| Crystal | Symmetry | System | Functional | Volume [Å³ per atom] |
|---|---|---|---|---|
| Mo4ZrSc | F-43m, No. 216 | - | SCAN | 18 |
| Cd2Ca3Ba5 | P1, No. 1 | - | DFT-HSE06 | 48 |
| ZnPb5MgTe7 | R3m, No. 160 | - | DFT-PBEsol | 40 |
| PbAl4 | I4/m, No. 87 | - | DFT-HSE06 | 20 |
| Cl3F | Cmc2_1, No. 36 | - | PET-MAD-S 1.6+D3(BJ) (machine-learned potential) | 24 |
| AlGa2P2As | Imm2, No. 44 | +2% biaxial strain in the (010) plane | DFT-r2SCAN | 22 |
| SbTe5 | P2/m | +2% biaxial strain in the (001) plane | DFT-HSE06 | 33 |
| BiTaLu2O8 | C2, No. 5 | - | SevenNet-0 (machine-learned potential) | 13 |
| NaScOsH6 | F-43m | - | DFT-HSE06 | 9 |
| Ba2CuAgCd2S5 | Cm | - | HISS | 24 |
| NbHfSi2C4 | P3m1, No. 156 | - | MACE-MPA-0 (machine-learned potential) | 13 |
| N | C2/c | at 6 GPa | PBEsol+D3(BJ) | 13 |
| AlZr3C | Pm-3m, No. 221 | - | N12 | 18 |
| Cs2CoS2F | P-3m1 | +0.75% uniaxial strain along [0001] | DFT-r2SCAN | 22 |
| Zn2Mg2S3Te | Amm2, No. 38 | at 4 GPa | DFT-HSE06 | 22 |
| PbSnFe2 | Imm2, No. 44 | - | DFT-PBEsol | 18 |